Calculated properties

| Crystal | Space group | Case | Functional | Remark | Result |
|---|---|---|---|---|---|
| an extra Pd atom in hydrogenated amorphous silicon nitride (SiN:H) with 20% H | - | charge -1, mean over cells' lowest sites | r2SCAN | the glass is a bond-switching model; the guest binds to a flaw of the glass in some cells | Bader charge of Pd -0.33 e; net spin moment 1 μB |
| Ni3Si | Pm-3m, No. 221 | Pd diffusion by exchange with a vacancy, on Ni's site, paired with a vacancy of Ni | r2SCAN | - | Bader charge of Pd (at the transition state) -0.54 e; magnetic moment of Pd (at the transition state) 0.03 μB; relaxation volume (at the transition state) 4.3 Å³; shortest Pd-Ni distance (at the transition state) 2.49 Å; shortest Pd-Si distance (at the transition state) 2.51 Å |
| MoSi2 | I4/mmm | Pd on Si's site | r2SCAN | - | Bader charge of Pd -0.78 e; magnetic moment of Pd 0 μB; relaxation volume 5.2 Å³; shortest Pd-Si distance 2.49 Å; shortest Pd-Mo distance 2.69 Å |
| CNTi2 | I4_1/amd, No. 141 | diffusion of Ti-site Pd via Ti vacancies, an ordered alloy | r2SCAN | - | Bader charge of Pd (at the transition state) 0.32 e; magnetic moment of Pd (at the transition state) 0 μB; relaxation volume (at the transition state) 7.8 Å³; shortest Pd-C distance (at the transition state) 2.05 Å; shortest Pd-N distance (at the transition state) 2.14 Å; shortest Pd-Ti distance (at the transition state) 2.48 Å |
| W | Pm-3n | interstitial Pd | r2SCAN | - | Bader charge of Pd -1.11 e; magnetic moment of Pd 0 μB; relaxation volume 22.0 Å³; shortest Pd-W distance 2.33 Å |
| Pd on Ni's site in amorphous Ni55W45 | - | mean over sites | r2SCAN | a learned potential made the glass | Bader charge of Pd -0.67 e; Bader volume of Pd 15.0 Å³; magnetic moment of Pd 0 μB; distance from Pd to its nearest atom 2.43 Å |
| pristine Pd(111) | - | surface Pd atom (bonded to H and 9 Pd, and to Cl of the adsorbate; 0.1 Å above the adsorbate-free surface's top heavy atom) beside reacted HCl (split into Cl (on Pd) and H (on Pd)), coverage 0.95 per nm² | r²SCAN on r²SCAN+rVV10 geometries | other products may be lower | Bader charge of Pd (ground state) 0.12 e; Bader charge of Pd (with the core hole, counting its charge) 0.29 e |